Simulation summary

1. Pd5AuCu2 (I4/mmm), neutral N interstitial, 32-atom cell, from the pure elements: vdW-DF2 (remark: doubtful: it includes the strain energy of another functional's geometry) formation energy 3.2 eV
2. CsRbH₂Cl₄(100) slab (I422), film thickness 14.3 Å: SG4 (remark: doubtful: it includes the strain energy of another functional's geometry) surface energy 0.1 J/m2
3. TaMoS₃Te (P2/m): DFT-LDA (remark: doubtful: it includes the strain energy of another functional's geometry) formation energy -0.9 eV/atom
4. V₆CoRh (Pm3̄): r2SCAN meta-GGA volume 13 Å³/atom
5. InAl₂Sb₃ (Pm), neutral indium vacancy (site 2 of 2), 24-atom cell, chemical potentials of the pure elements: DFT-LDA (remark: doubtful: it includes the strain energy of another functional's geometry) formation energy 2.6 eV
6. HfVGe(001) slab (P4/nmm), film thickness 7.2 Å: HSE06 hybrid DFT (remark: doubtful: it includes the strain energy of another functional's geometry) surface energy 2.5 J/m2
7. Zn₂AlNO₂(100) slab (Cmc2₁), film thickness 4.7 Å: PBEsol+D3(BJ) (remark: doubtful: it includes the strain energy of another functional's geometry) surface energy 1.4 J/m2
8. Mg₂ZnSi(010) slab (Amm2), film thickness 5.8 Å: r2SCAN meta-GGA surface energy 1.0 J/m2
9. V4AgGaC2 (P-6m2): MACE-MPA-0 (machine-learned potential) elastic constant C44 72.88 GPa, Poisson's ratio (Hill average) 0.288, longitudinal speed of sound in a polycrystal 6.112 km/s, transverse speed of sound in a polycrystal 3.336 km/s, elastic Debye temperature 477.5 K
10. AuAg₄(110) slab (I4/mmm), film thickness 8.1 Å: HSE06 hybrid DFT (remark: doubtful: it includes the strain energy of another functional's geometry) surface energy 0.9 J/m2
11. Au₈CdCu₅Zn₂ (Cm), distant pair: DFT (PBEsol) (remark: doubtful) interaction energy of the pair (negative for attraction) -0.265 eV
12. TiW₂AgAl₅(010) slab (Fmm2), film thickness 6.7 Å: DFT (PBEsol) calculated band gap 0.0 eV
13. Rh₄Co₄Hg₄AlGa₃ (P4̄3m): SOGGA density of states within about 0.4 eV of the Fermi level 0.894 states/eV per atom, spin polarisation near the Fermi level -19.48 %, largest spin moment on one atom 0.259 μB
14. V₈Ga₄BC₃ (R3m): SevenNet-l3i5 (machine-learned potential) volume 12 Å³/atom
15. FeIr₆Pt (P4/mmm), neutral iridium vacancy (next to 8 Ir and 4 Pt), 32-atom cell, chemical potentials of the pure elements: rMS-RPBEl (remark: doubtful: it includes the strain energy of another functional's geometry) formation energy 1.3 eV
16. Al₄CO₄ (Cmc2₁), rhenium-on-aluminum substitution (site 3 of 3), substituted fraction x = 1/16: r²SCAN+D3(BJ)-ATM net spin moment of the cell 2 μB